Simulation summary

Within DD-r²SCAN, a tellurium-on-oxygen substitution in monoclinic HfO2 [No. 14] (on O bonded to 3 Hf at 2.08 Å on average, magnetization 1 μB per cell at charge +1 and 0 μB per cell at charge 0) (remark: it has rearranged away from the named sites; one charge is never the lowest (negative U); the host also self-traps holes; from an extrapolated curve; such barriers missed their lab check, and real ones can be far lower) is found to have an Eb,p (classical, CC diagram, q = 0 before capture) of 1.74 eV.